First-principles data

formula & symmetry & case & theory & atomic volume [Å^3/atom] \\
\hline
Al3NbRu4 & I4_1/amd & - & r2SCAN & 13.9 \\
C2La3Sn & I4/mmm & - & PBEsol & 23.8 \\
OPb3Si & Pm-3m & - & PBEsol & 23.7 \\
FeMnNi3Pd2Pt & Pm & at p = 4.5 GPa & PBEsol & 12.4 \\